Simulation summary

formula	symmetry	case	functional	remark	result
amorphous In-Ga oxide (In:Ga = 1:2)	-	H atom (of a hydroxyl; nearest O at 0.973 and 1.96 Å; its O has Ga at 1.90 Å (which has 3 O), Ga at 1.94 Å (5 O)) at interstitial H (charge -1; as a hydroxyl; nearest metals Ga at 2.5 Å, Ga at 2.6 Å, In at 2.8 Å, In at 3.0 Å and In at 3.1 Å)	HSE06 on r²SCAN geometries	such values missed their lab check, which had only other elements; a learned potential made the glass; metals trap two of the electrons, and in HSE06 such forms are almost never as stable as charge +1; includes a lasting rearrangement of the glass	²H QCC (C_Q) 0.265 MHz; EFG asymmetry parameter η 0.09
surface-fluorinated α-Al₂O₃(0001), 10.2 F nm⁻²	-	ligand transfer F* + B(CH3)3 → CH3* + BF(CH3)2, which hands CH3 to a top Al atom (originally bonded to 2 O and 2 F), 1.37 nm² supercell	transition-state theory on rev-vdW-DF2//r²SCAN+rVV10	r2SCAN+rVV10 missed its lab check on barriers; the starting site has a lower form	base-10 logarithm of the forward rate per unoccupied site in s⁻¹, from the gas at 1 Torr, 150 °C -2.4; base-10 logarithm of the forward rate per unoccupied site in s⁻¹, from the gas at 1 Torr, 250 °C -1.9; base-10 logarithm of the forward rate per unoccupied site in s⁻¹, from the gas at 1 Torr, 350 °C -1.6; log10 of the rate constant (s⁻¹) from the adsorbed state at 150 °C 7.4; log10 of the rate constant (s⁻¹) from the adsorbed state at 250 °C 8.2; log10 of the rate constant (s⁻¹) from the adsorbed state at 350 °C 8.7
migration of the P atom deeper into Pd at its (111) surface	-	1.7 P nm⁻², initial state: lowest-energy site ≤ 2.15 Å deep, final state: lowest-energy site 2.15–4.3 Å deep	rev-vdW-DF2 + harmonic transition-state theory	not checked against measurements	decadic logarithm of the 200 °C rate coefficient in s⁻¹ -22.1; decadic logarithm of the 300 °C rate coefficient in s⁻¹ -16.0; decadic logarithm of the 400 °C rate coefficient in s⁻¹ -11.7
α-cristobalite SiO2(101) with 4.9 single silanols per nm²	-	reaction O-Mn(iPr-amd)* + H2O + H2O → O-Mn(OH)* + HiPr-amd + H2O (co-reactant's ligand exchange; following O-H* + Mn(iPr-amd)2 → O-Mn(iPr-amd)* + HiPr-amd; the grafted Mn is bonded to one O and one OH of the surface; iPr-amd = N,N'-diisopropylacetamidinato), 1.63 nm² cell	HSE06-D3(BJ)//r²SCAN+rVV10	not checked against measurements	adsorption energy of both molecules together, before reaction, negative if bound -1.25 eV; overall reaction energy, from separated reactants to separated products 0.78 eV; energy change from the separated reactants to the separated products, at the energetically preferred site found 0.58 eV; E_rxn with the gaseous product still adsorbed, relative to the separated reactants -1.37 eV; combined desorption energy of both gas-phase products 2.14 eV
gaseous Sn(iPr)(NMe2)3	-	name: tris(dimethylamido)(isopropyl)tin	binary-encounter-Bethe (BEB) theory on G0W0 levels//ωB97X-D3(BJ)	not checked against measurements	electron ionization (EI) cross-section peak energy 71 eV
bare GaN(10-10)	-	C atom (in C8H13Pt; bonded to H and 2 C; one of 2 alike) of reacted Pt(MeCp)Me3 (split into C8H13Pt (on Ga and N) and CH3 (on Ga)), coverage 1.01 per nm²	r²SCAN ΔSCF on r²SCAN+rVV10 geometries	its lab check passed, but had no case like this; other products may be lower	C 1s binding energy (referenced to the vacuum level of the adsorbate-free surface, calibrated to one measured line) 289.76 eV
hafnium zirconate	P1̄, No. 2	cobalt-on-hafnium substitution (Co_Hf), ordered phase of the alloy	HSE06	-	nearest-neighbour Co–O distance, charge state +3 1.69 Å; off-centre displacement of the Co atom at charge +3 0.77 Å; nearest-neighbour Co–O distance, charge state +2 1.77 Å; off-centre displacement of the Co atom at charge +2 0.65 Å; nearest-neighbour Co–O distance, charge state -1 1.91 Å; off-centre displacement of the Co atom at charge -1 0.18 Å
MgZnO₂	Pmc2₁, No. 26	yttrium-on-zinc substitution (Y_Zn), atomically ordered alloy, growth limit most favourable to defect formation, yttrium and zinc chemical potentials of -4.76 and 0 eV, respectively, measured from the elements	r²SCAN with HSE06 band edges + a hydrogenic model with r²SCAN's band mass	the host itself is unstable; the chemical potentials are unsure; not checked against measurements	formation energy in the 0 charge state with the Fermi level at the valence band maximum 1.94 eV
zinc blende GaN with Mg on 12.5% of the cation sites and Sn on 12.5% of the cation sites	-	stress-free, one quasi-random Ga36Mg6Sn6N48 cell	r²SCAN	not checked against measurements	lattice parameter a 4.578 Å
amorphous oxide of Ga and Zn in the atomic ratio 1:1	-	O atom (bonded to 2 Ga and 1 Zn; 3.23 Å from the defect) at an O vacancy (charge 0; the missing O was bonded to 2 Ga and 1 Zn; nearest metals Zn at 1.5 Å, Ga at 1.6 Å, Ga at 2.5 Å, Zn at 3.0 Å and Ga at 3.3 Å)	r²SCAN	not checked against measurements; a learned potential made the glass; with the core hole its sign may differ	initial-state O 1s core-level shift (CLS) from the mean O binding energy in the defect-free film 0.34 eV; initial-state O 1s core-level shift (CLS) from the same atom's binding energy in the pristine structure 0.10 eV
N/H anion-codoped Pca21 HfO₂, N on 3.12% and H on 3.12% of the anion sublattice	-	Hf₃₂O₆₀N₂H₂ supercell, cell shape and volume relaxed to zero stress	GGA-PBEsol	not checked against measurements	Hill bulk modulus, B_H 221 GPa; Hill shear modulus, G_H 110 GPa
Si-Si bond breaking in SiF₂-Si by H2O with NH₃ assistance, edge site, ten-atom Si cage with H termination, (100)-face cluster model, aqueous	-	microsolvated by 3 extra waters, 1 mol/L etchant, associative route	LC-ωPBE-D3(BJ)/SMD//B3LYP-D4	this method missed its lab check	free energy of the pre-reaction complex with respect to the isolated reactants at 25 °C 31.9 kJ/mol; relative Gibbs energy of TS1 (Si-O formation, 25 °C, separated reactants taken as zero) 30.9 kJ/mol; Gibbs free energy at 25 °C of adduct intermediate Int1 referenced to the infinitely separated reactants 11.3 kJ/mol; free energy of the hydrogen-transfer transition state TS2 with respect to the isolated reactants at 25 °C 12.8 kJ/mol; Gibbs free energy change from the separated reactants to the second intermediate, an adduct, at 25 °C -23.9 kJ/mol; Gibbs energy of the third transition state relative to the separated reactants, Si-Si breaks, 25 °C 26.0 kJ/mol
Mo_i in a-SiCN:H ([H] = 21 at.%)	-	q = +2, midgap Fermi level, mean over the most stable site in each supercell	r²SCAN+rVV10 on r²SCAN geometries	not checked against measurements; the glass is a bond-switching model; the guest binds to a flaw of the glass in some cells; the glass settled further in some cells	incorporation energy with respect to bulk Mo 3.16 eV; solution energy referenced to the isolated Mo atom -2.82 eV
reaction N2* → 2 N* on Si-terminated NbSi2(10-12) precovered with 5.9 N per nm²	-	supercell area of 1.53 nm²	harmonic transition-state theory on rev-vdW-DF2	this method missed its lab check on clean surfaces' barriers; the surface itself rearranges; counts from the reactant's rearranged layer	log10 of the reactive sticking coefficient at 300 °C, neglecting site blocking by the layer -8.8
amorphous Ga-Zn oxide (Ga:Zn = 5:1)	-	Ga atom (bonded to 4 O at 1.83 to 1.90 Å) (the 2nd highest in coupling of 3 such), defect-free, quenched sample 7	r²SCAN with semicore states	such values missed their lab check; a learned potential made the glass	nuclear quadrupole coupling constant C_Q of ⁷¹Ga -14.1 MHz
the reaction cyclo[C(CH2)CCHCHCH]* → cyclo[C(CH)CCHCHCH]* + H* on Si-terminated ZrSi2(021) (axes c < a < b)	-	-	harmonic transition-state theory on RPBE//rev-vdW-DF2	the barrier may be far too high, as the path may not begin at the reactant's lowest pose	200 °C forward rate constant, log10(k/s⁻¹) 5.0; 300 °C forward rate constant, log10(k/s⁻¹) 6.6; 400 °C forward rate constant, log10(k/s⁻¹) 7.7; log10 of the reverse rate constant in s⁻¹ at 300 °C, per site at unit coverages 2.3
amorphous oxide of In and Zn in the atomic ratio 5:1	-	In atom (bonded to 5 O and 1 H; to 5 O without the defect; 1.99 Å from the defect) at interstitial H (charge -1; as H on metal; nearest metals In at 1.9 Å, In at 2.0 Å, Zn at 2.7 Å, In at 3.2 Å and In at 3.4 Å)	r²SCAN	such values missed their lab check, which had only other elements; a learned potential made the glass; usually not the lowest form at this charge	¹¹⁵In quadrupolar coupling constant C_Q 180 MHz; EFG asymmetry parameter η 0.83
cubic SrTiO₃ (Pm-3m) with Nb at 6.25% of the Ti positions and a dopant density of 1.0 × 10²¹ /cm³	-	periodic neutral impurities, r2SCAN lattice of the undoped host, spin-orbit coupling neglected	TASK on r²SCAN geometries	the same calculation in HSE06 missed its lab check; forms that distort the whole host were lower	theoretical ΔE_g on doping (host-like band edges) 0.108 eV
a-InGaZnO₄	-	reaction Zn-O + HBr → Zn-Br + H-O of one molecule with one Zn-O bond, at a typical 1.97 Å Zn–O bond (attacked Zn with CN = 4 to O, leaving O bound to 1 Zn + 1 Ga + 2 In, angles 104°, 106° and 112° to the bond)	r²SCAN on r²SCAN+rVV10 geometries	the same calculation in r2SCAN+rVV10 missed its lab check on reaction energies; a learned potential made the glass; other bonds change too; the search is unsure in glasses with a metal; the molecule falls apart with no barrier; includes a lasting rearrangement of the glass	overall reaction energy from the free gas molecule and guest-free glass to the product (negative if downhill) 1.38 eV
the reaction HCOOH* → CHOH* + O* on Ir(111) precovered with 7.8 Cl per nm²	-	1.03 nm² cell	RPBE//rev-vdW-DF2	the layer rearranges into a higher form than its reference, and a lower one may exist; the search may have missed a lower arrangement of the layer	intrinsic activation energy of the surface step, from the adsorbed reactant 2.56 eV; reverse activation barrier from the separately adsorbed products 0.80 eV; E_TS − E(gas-phase reactant) 2.61 eV
TS for inward diffusion of B at Ru(101̄0)	-	B areal density 1.4 × 10¹⁴ cm⁻², lowest-energy subsurface site no deeper than 2.15 Å ↔ lowest-energy site at 2.15–4.3 Å depth	rev-vdW-DF2	-	B z-coordinate relative to the top atoms of the clean slab (positive towards vacuum) -2.55 Å; minimum B–Ru interatomic distance 1.85 Å; atoms-in-molecules (AIM) charge of boron 0.54 e
wurtzite aluminium nitride	-	calcium-on-aluminum substitution neighboring a hafnium-on-aluminum substitution (Ca_Al–Hf_Al), charge +1, spin 1/2, about C1 symmetry, nucleus: N with 4 Al at 1.85 to 1.90 Å, 2.78 Å from the atom with the most spin	r²SCAN on HSE06 geometries	in a test radical the isotropic part was over 25% off the all-electron value	isotropic ¹⁴N hfcc 4.27 MHz; ¹⁴N anisotropic hyperfine constant b (A∥ = a + 2b) 3.31 MHz
amorphous oxide of In and Zn in the atomic ratio 2:1	-	In atom (bonded to 5 O; 3.51 Å from the defect) at an O vacancy (charge 0; the missing O was bonded to 3 In; nearest metals In at 1.6 Å, In at 2.0 Å, In at 2.4 Å, Zn at 3.1 Å and In at 3.5 Å)	HSE06 on r²SCAN geometries	such values missed their lab check, which had only other elements; a learned potential made the glass	¹¹⁵In quadrupolar coupling constant C_Q -212 MHz
H₂PO₄⁻-induced splitting of the Si–N bond of the water-solvated silicon nitride cluster Si(NH₂)₂(OH)-NH₂	-	microsolvated by 3 extra waters, 1 mol/L etchant, associative route	ωB97M-V/SMD//B3LYP-D4	this method missed its lab check	free energy of the pre-reaction complex with respect to the isolated reactants at 25 °C 9.5 kJ/mol; relative Gibbs energy of TS1 (Si-O formation, 25 °C, separated reactants taken as zero) 26.0 kJ/mol; free energy of the adduct intermediate relative to the isolated reactants at 25 °C -27.9 kJ/mol; Gibbs free energy change ΔG on going from the separated reactants to the second TS (Si–N scission) at 25 °C -13.8 kJ/mol; product-complex free energy at 25 °C, referenced to the free reactants -71.7 kJ/mol
Mn-decorated Σ7(321)/[1̄11] STGB in bcc-Mo	-	sitting substitutionally on Mo positions, solute excess counted as 1.08 solute atoms per nm²	PBEsol + Landauer transport	the same calculation in r2SCAN missed its lab check on pure metals' clean boundaries; the functionals differ widely on the added resistance; what a magnetic solute adds depends strongly on the functional; the functionals differ on the solute's moment; may not be converged	spin-up channel area-specific resistance 1.53 fΩ m²; AR_↓ 1.50 fΩ m²
gas-phase dissociative ionization e⁻ + NiMe2(tmeda) → NiMe2⁺ + tmeda + 2 e⁻	-	tmeda: tetramethylethylenediamine	B2GP-PLYP-D3(BJ)//ωB97X-D3(BJ)	not checked against measurements; spin-contaminated	thermochemical threshold at 0 K 10.03 eV
m-HfO₂(1̄11) bearing 2.3 nm⁻² terminal and 2.3 nm⁻² bridging OH, then with Cl substituted for OH at 3.1 nm⁻²	-	recoil ejection of Hf from the surface, kick along the outward normal to the Hf atom, which has 5 Hf-O and 2 Hf-Cl bonds to the surface and lies 1.83 Å below the highest atom, 1.31 nm² cell at 0 K, one trajectory after a recoil of 20.13 eV, the departing fragment being the kicked atoms with any ligands that hung on them, less any that have broken away	r²SCAN molecular dynamics	-	decelerating force on the departing fragment at 167.8 fs -3.05 eV/Å; decelerating force on the departing fragment at 215.8 fs 0.28 eV/Å; decelerating force on the departing fragment at 253.3 fs 2.33 eV/Å; decelerating force on the departing fragment at 292.3 fs 2.95 eV/Å
(0001) GaN capped with Al₂SiO₅	-	Ga atom (bonded to 1 H at 1.83 Å and 4 N at 1.96 to 2.02 Å; bonded to the added H; 4.2 Å into the GaN from the interface at the N face (000-1) of GaN) at interstitial H (charge -1; 4.9 Å into the GaN from the interface at the N face (000-1) of GaN) in a stack	PBEsol ΔSCF on HSE06 geometries	atoms' shifts narrowly missed their lab check; one small model of the interface	E_B(Ga 2p, with defect) − E_B(Ga 2p, same atom without defect) -0.68 eV; initial-state part of the defect-induced Ga 2p BE shift (same atom, with vs. without the defect) -0.66 eV; contribution of final-state screening to the gallium 2p XPS shift compared with the same atom without the defect -0.02 eV
amorphous In-Ga-Zn oxide (In:Ga:Zn = 1:3:6)	-	O atom (neighbours Ga at 1.84 Å (which has 4 O), Zn at 1.87 Å (4 O), Ga at 1.93 Å (3 O); 2.63 Å from the defect) at an O vacancy holding one H (charge -1; as H on metal; the missing O was bonded to 2 Ga and 2 Zn; nearest metals Zn at 1.8 Å, Zn at 2.2 Å, Ga at 2.7 Å, Ga at 3.1 Å and Ga at 3.4 Å)	HSE06 on r²SCAN geometries	such values missed their lab check; a learned potential made the glass; it may ionize in a larger cell; metals trap two of the electrons, and in HSE06 such forms are almost never as stable as charge +1	¹⁷O quadrupolar coupling constant C_Q 4.35 MHz; EFG asymmetry parameter η 0.60
amorphous oxide of Ga and Zn in the atomic ratio 2:1	-	O atom (neighbours Ga at 1.80 Å (which has 4 O), Ga at 1.81 Å (4 O), Zn at 1.94 Å (4 O); 2.79 Å from the defect) at an O vacancy (charge +2; the missing O was bonded to 2 Ga and 1 Zn; nearest metals Zn at 2.2 Å, Ga at 2.7 Å, Ga at 3.3 Å, Ga at 3.5 Å and Zn at 3.5 Å)	HSE06 on r²SCAN geometries	such values missed their lab check; a learned potential made the glass	¹⁷O quadrupolar coupling constant C_Q 5.11 MHz; EFG asymmetry parameter η 0.43
amorphous oxide of Ga and Zn in the atomic ratio 1:2	-	O atom (bonded to 1 Ga and 3 Zn; to 1 Ga and 2 Zn without the defect; 3.47 Å from the defect) at interstitial H (charge -1; as a hydroxyl; nearest metals Ga at 2.4 Å, Ga at 2.5 Å, Zn at 2.8 Å, Ga at 2.8 Å and Zn at 3.3 Å)	r²SCAN	such values missed their lab check; a learned potential made the glass; it may ionize in a larger cell; metals trap two of the electrons, and in HSE06 such forms are almost never as stable as charge +1; includes a lasting rearrangement of the glass	¹⁷O quadrupolar coupling constant C_Q -2.00 MHz; EFG asymmetry parameter η 0.28
reaction Ti(N(CH3)2)3(NH3)(Cp)* → Ti(N(CH3)2)3(Cp)* + NH3* on N/Ti-terminated TiN(100)	-	-	harmonic transition-state theory on rev-vdW-DF2	this method missed its lab check on barriers; only an estimate, as no saddle converged	log10 of the reverse rate constant in s⁻¹ at 300 °C, per site at unit coverages 7.7